We ran PBEsol on InGa2N3 in #44 ((100) in-plane biaxial strain of +2%) and found that its strain energy is 10.12 meV/atom and its half-trace of the in-plane stress tensor (compression negative) is 6.778 GPa.